First-principles data

| compound | symmetry | case | functional | remark | result |
|---|---|---|---|---|---|
| TaFeRhZn | F-43m | (110) surface, 10.6 Å film | r²SCAN | - | E_vac − EF 4.77 eV |
| ScSiGeTaO8 | I-4m2 | - | r²SCAN | - | cell length a 6.556 Å; lattice parameter c 6.053 Å |
| Ca8Sb5Te | I-4 | Sn substituting for Sb (SnSb) (site 1 of 2), sublattice concentration 1/10 | LAK | doubtful: the average over energy may be far from the value at the Fermi level itself, and can even change the other way | density of states N(E) averaged over approximately EF ± 0.4 eV 0.343 states/eV per atom |
| Ag3Au8Sr | Cm | Li substituting for Ag (LiAg) (next to 4 Ag and 12 Au), dopant: Li, 11.1% | r²SCAN | - | density of states N(E) averaged over approximately EF ± 0.4 eV 0.231 states/eV per atom |
| Zn2MnN3 (100) surface | Cmc21 | 9.4-Å-thick slab | WC | not the ground state | density of states N(E) averaged over approximately EF ± 0.2 eV 0.229 states/eV per atom; spin polarisation of the electronic states near the Fermi level -3.85 %; largest on-site spin moment 1.604 Bohr magnetons |
| Zr4N3 (100) surface | I4/mmm | 4.5-Å-thick slab | r²SCAN | - | surface energy 1.58 J m⁻² |
| NaCuTiS3 | Pnma | Ni substituting for Cu, 1 in 8 | r2SCAN+rVV10 | - | total spin magnetic moment of the cell 1 Bohr magnetons; largest on-site spin moment 0.726 Bohr magnetons |
| In2Cu4TiMg | P4/mmm | vanadium substituting for Ti, sublattice concentration 1/4 | r²SCAN | - | density of states N(E) averaged over approximately EF ± 0.4 eV 0.354 states/eV per atom |
| Bi2Sr4Rb2O9F | Cm | well-separated dopants | r²SCAN | - | shortest F–F distance 5.909 Å |
| Al3GaAs2Sb2 | P-4m2 | neutral Sb on the Ga site (SbGa), 32-atom simulation cell | HSE12 | doubtful: the run may have ended in a false, metastable or unconverged electronic or spin state | computed E_LUMO − E_HOMO 0.000 eV; total spin magnetic moment of the cell 0.000 Bohr magnetons; largest on-site spin moment 0.024 Bohr magnetons |
| V2NiO6 | Amm2 | - | HSEsol | - | largest on-site spin moment 1.728 Bohr magnetons |
| VMgF6 | R-3 | - | optB88-vdW | - | density of states N(E) averaged over approximately EF ± 0.4 eV 0.504 states/eV per atom; spin polarisation of the electronic states near the Fermi level 99.86 %; largest on-site spin moment 0.937 Bohr magnetons |
| Zr2Hf6N (111) surface | Fm-3m | 10.3-Å-thick slab | GGA-PBEsol | - | surface energy 1.90 J m⁻² |
| Cu2NiCo | P-6m2 | - | MACE-MPA-0 (machine-learned potential) | - | Hill-averaged shear modulus GH 62.76 GPa; Young's modulus (Voigt–Reuss–Hill average) 166.0 GPa; C11 271.7 GPa; C12 149.0 GPa; C13 73.59 GPa; C33 277.8 GPa |
| NiS2 | Pnnm | (100) surface, 18.1 Å film | r2SCAN+rVV10 | - | E_vac − EF 5.21 eV |
| orthorhombic CaF2 | - | Ga substituting for Ca (GaCa), sublattice concentration 1/8 | GW (G0W0@r2SCAN) | - | computed E_LUMO − E_HOMO 4.036 eV |